{"formula": "H3 Ni1 O3", "sg": "R3", "case": "start: HSE06", "xc": "DFT (HSE06)", "HSE06 band gap before the G0W0 quasiparticle correction [eV]": 2.18}
{"formula": "hollandite-type MnO2", "xc": "DFT (HSE06)", "HSE06 band gap before the G0W0 quasiparticle correction [eV]": 3.04}
{"formula": "layered LiCrO2", "xc": "DFT (HSE06)", "HSE06 band gap before the G0W0 quasiparticle correction [eV]": 4.99}
{"formula": "Li1 O6 V3", "sg": "P1", "xc": "DFT (HSE06)", "HSE06 band gap before the G0W0 quasiparticle correction [eV]": 1.88}
{"formula": "Li2 Mn2 O3", "sg": "I-4m2", "case": "start: HSE06", "xc": "DFT (HSE06)", "HSE06 band gap before the G0W0 quasiparticle correction [eV]": 3.03}
{"formula": "O3-KCrS2", "case": "start: HSE06", "xc": "DFT (HSE06)", "HSE06 band gap before the G0W0 quasiparticle correction [eV]": 2.51}
{"formula": "I4 Mn1 Ni1", "sg": "R-3m", "xc": "DFT (HSE06)", "HSE06 band gap before the G0W0 quasiparticle correction [eV]": 2.20}
{"formula": "La2 Mn2 O2 S3", "sg": "I-4m2", "case": "start: HSE06", "xc": "DFT (HSE06)", "HSE06 band gap before the G0W0 quasiparticle correction [eV]": 3.51}
{"formula": "Ag3 Co2 F7", "sg": "P1", "case": "start: HSE06", "xc": "DFT (HSE06)", "HSE06 band gap before the G0W0 quasiparticle correction [eV]": 2.54}
{"formula": "Li1 O2 V1", "sg": "C2/m", "xc": "DFT (HSE06)", "HSE06 band gap before the G0W0 quasiparticle correction [eV]": 2.44}
{"formula": "Cr1 In1 O3", "sg": "R-3", "case": "start: HSE06", "xc": "DFT (HSE06)", "HSE06 band gap before the G0W0 quasiparticle correction [eV]": 3.48}
{"formula": "F6 Fe1 Mo1", "sg": "R-3", "case": "start: HSE06", "xc": "DFT (HSE06)", "HSE06 band gap before the G0W0 quasiparticle correction [eV]": 1.99}
{"formula": "Cd1 F4 V1", "sg": "P2_1/c", "case": "start: HSE06", "xc": "DFT (HSE06)", "HSE06 band gap before the G0W0 quasiparticle correction [eV]": 1.38}
{"formula": "AgCoF3 perovskite", "case": "start: HSE06", "xc": "DFT (HSE06)", "HSE06 band gap before the G0W0 quasiparticle correction [eV]": 2.13}
{"formula": "NiIBr", "sg": "P63mc", "xc": "DFT (HSE06)", "HSE06 band gap before the G0W0 quasiparticle correction [eV]": 2.39}
{"formula": "Li1 Mn1 O2 Rb1", "sg": "P-4m2", "case": "start: HSE06", "xc": "DFT (HSE06)", "HSE06 band gap before the G0W0 quasiparticle correction [eV]": 1.44}